First-principles data

orthorhombic C3 Nb1 Si2 (Imm2, #44)
functional: PBEsol+DMFT
largest long-lived d-shell local moment in the paramagnetic state: 0.194 μ_B
largest instantaneous d-shell moment m_inst: 1.654 μ_B
QP mass enhancement: 1.125

orthorhombic Co6 Ge3 Mn2 V1 (Immm, #71)
functional: PBEsol+DMFT
largest long-lived d-shell local moment in the paramagnetic state: 3.450 μ_B
largest instantaneous d-shell moment m_inst: 3.620 μ_B

monoclinic Hf5 N6 Ti1 (P2/m, #10), O incorporated on the N sublattice (O_N) (site 4 of 4), 1 out of 12
functional: PBEsol+DMFT
largest long-lived d-shell local moment in the paramagnetic state: 0.147 μ_B
largest instantaneous d-shell moment m_inst: 1.461 μ_B

B19 TiAu martensite(100) slab, 13.8 Å thick film
functional: PBEsol+DMFT
largest long-lived d-shell local moment in the paramagnetic state: 0.757 μ_B
largest instantaneous d-shell moment m_inst: 1.804 μ_B
QP mass enhancement: 1.605